Computed values

Q: What does harmonic transition-state theory on rev-vdW-DF2 give for N2H4* → 2 NH2* on NH-precovered Rh(111) (4.0 NH/nm²) (surface cell area 1.01 nm²) (remark: this method missed its lab check on clean surfaces' barriers)?
A: The log10(kf/s⁻¹) at 200 °C is 8.6, the log10(kf/s⁻¹) at 300 °C is 9.2, the log10(kf/s⁻¹) at 400 °C is 9.7 and the log10 kb (s⁻¹ per site, unit coverages) at 300 °C is -0.8.

Task: estimate the DD-PBE0 on HSE06 geometries result for C on O's site next to C on O's site in alpha-quartz SiO2 [P3221] (charge +1, spin 1/2, about C1 symmetry, nucleus: Si with 3 O at 1.60 to 1.61 Å and 1 C at 1.87 Å, 1.87 Å from the atom with the most spin) (remark: this charge is never the stable one).
Answer: integrated spin magnetization in the atom's Voronoi volume 0.029 electrons

Task: estimate the one-shot HSE06 on r2SCAN+rVV10 orbitals and geometries result for a free-standing (011) film of 5 cation layers cut from monoclinic (P21/c) HfO2 (bare) (remark: this method missed its lab check; the k-mesh can miss a band edge).
Answer: bulk-based ionization potential (IP) of the surface with higher E_vac 7.75 eV and bulk-referenced ionization potential on the side with the lower vacuum level 7.16 eV

Q: What does detailed balance with unit sticking on r2SCAN+rVV10//rev-vdW-DF2 give for Si2Cl6 adsorbed on Si/Ti-terminated Ti5Si3(0001) (remark: the same calculation in rev-vdW-DF2 missed its lab check on binding energies; run without spin, with rev-vdW-DF2's change with spin added; the program warned about an electronic state; some starts fell apart, so it may be short-lived)?
A: The log10 of the desorption rate constant in s⁻¹ at 200 °C is 5.7, the log10 of the desorption rate constant in s⁻¹ at 300 °C is 7.7 and the log10 of the desorption rate constant in s⁻¹ at 400 °C is 9.0.

Q: What does HSE06-D3(BJ)//r2SCAN+rVV10 give for the etch step *AlF2 + HCl(g) → *AlF2-Cl + H (on 1 N) (HCl splitting its H-Cl bond) on AlN(0001), with three F for every four top Al atoms (1.00 nm² cell) (remark: not checked against measurements; a higher saddle may lie on the way; a lower path may exist; the polar slab has an unscreened field; the saddle covers only a later part of the step)?
A: The energy barrier from the adsorbed state is 1.40 eV and the transition-state energy relative to the separated reactants is 0.08 eV.

Q: What does transition-state theory on rev-vdW-DF2//r2SCAN+rVV10 give for the reaction AlEt3 → AlEt2* + Et* (AlEt3 = triethylaluminium) at a full inhibitor layer of (dimethylamino)trimethylsilane (bound by SiMe3(NMe2) → SiC5H14N* + ½ H2; 2.0 per nm²) on clean Mo(110) (surface cell area 1.54 nm², p = 10 Pa) (remark: not checked against measurements; the inhibitors move aside, over an unknown barrier; with estimated vibrations)?
A: The Ea(from adsorbed state, 250 °C) in the Arrhenius rate law is 0.21 eV, the base-10 logarithm of the unimolecular rate constant from the adsorbed state in s⁻¹ at 250 °C is 11.0, the log10 of the reverse rate constant in s⁻¹ at 250 °C is 3.6 and the log10 of the probability of reaction per gas-surface collision at 250 °C is -1.1.

Q: What does detailed balance with unit sticking on optB88-vdW//rev-vdW-DF2 give for CH2CHCHCH2 adsorbed on the Ru (10-15) facet (remark: the same calculation in rev-vdW-DF2 missed its lab check on binding energies)?
A: The log10 of the desorption rate constant in s⁻¹ at 200 °C is -14.4, the log10 of the desorption rate constant in s⁻¹ at 300 °C is -8.8 and the log10 of the desorption rate constant in s⁻¹ at 400 °C is -4.9.

Q: What does transition-state theory with Eckart tunneling on PW6B95-D3(BJ)//ωB97X-D3(BJ) give for the gas-phase reaction HfI4 + SiH(OSiH3)3 → Hf(Si(OSiH3)3)I3 + HI (second reactant: a molecular model of a hydride; surface modeled: silica) (remark: not checked against measurements; another of the model's groups binds in the highest saddle, which may lie too low)?
A: The log10(k∞/cm³ molecule⁻¹ s⁻¹) at 100 °C is -38.6, the log10(k∞/cm³ molecule⁻¹ s⁻¹) at 200 °C is -33.7, the log10(k∞/cm³ molecule⁻¹ s⁻¹) at 300 °C is -30.4 and the log10(k∞/cm³ molecule⁻¹ s⁻¹) at 400 °C is -28.1.

Task: estimate the PBE0-D3(BJ)//ωB97X-D3(BJ) result for the gas-phase ion-pair formation e⁻ + GeCl3(Me-amd) → GeCl2(Me-amd)⁺ + Cl⁻ + e⁻ (Me-amd: N,N'-dimethylacetamidinato) (remark: not checked against measurements).
Answer: thermochemical threshold Eth(0 K) 6.04 eV

Task: estimate the harmonic transition-state theory on r2SCAN+rVV10//rev-vdW-DF2 result for the reaction Si2H6* → 2 SiH3* on Sc/Si-terminated ScSi(010) (axes c < a < b) (remark: the same calculation in rev-vdW-DF2 missed its lab check on barriers; the barrier may be too low, as DFT didn't follow the whole path; an earlier saddle may be higher; the saddle is mainly another motion than the bond's breaking).
Answer: log10(kf/s⁻¹) at 200 °C 7.0, log10(kf/s⁻¹) at 300 °C 8.1, log10(kf/s⁻¹) at 400 °C 8.9, log10 kb (s⁻¹ per site, unit coverages) at 300 °C 5.0 and log₁₀ of the surface reaction probability per collision from the gas phase at 300 °C 0.0

Task: estimate the r2SCAN + Boltzmann transport with a constant relaxation time result for GaPPt5 [P4/mmm, no. 123] (r2SCAN-relaxed structure) (remark: this method missed its lab check on Hall coefficients for a constant mean free path; the lattice has imaginary phonons at 295 K in one or more functionals; a component's sign depends on the scattering that is assumed).
Answer: normal Hall coefficient at 295 K (low field along a, negative for n-type conduction) 8.52 ×10⁻¹⁰ m³/C, ordinary weak-field Hall coefficient at 295 K with the field along the c axis (negative for electron-like carriers) 10.9 ×10⁻¹⁰ m³/C and ordinary Hall effect (OHE) coefficient averaged over orientations at 295 K (weak field, negative for electrons) 9.32 ×10⁻¹⁰ m³/C

Q: What does ωB97M-V/SMD//B3LYP-D4 give for the reaction of HF2⁻(aq) with the low-k SiOCH model cluster Si(CH3)2(OH)-OSi(OH)3 that cleaves the Si–O bond (3 extra explicit H2O, [etchant] = 1 M, direct route, no adduct) (remark: this method missed its lab check; a lower path may exist)?
A: The gas-phase electronic contribution to ΔG‡ at 25 °C is -41.2 kJ mol⁻¹, the continuum solvation term of the activation Gibbs energy ΔG‡ at 25 °C is 60.5 kJ mol⁻¹, the ΔZPVE term in ΔG‡ (25 °C) is 10.2 kJ mol⁻¹, the thermal contribution to the activation enthalpy (excluding zero-point energy) at 25 °C is 1.4 kJ mol⁻¹ and the entropic barrier −TΔS‡ at 25 °C is 48.3 kJ mol⁻¹.